monoclinic Y4Te3S2 [C2/m] was studied in DFT (r2SCAN), where its volume equals 30 Å³ per atom.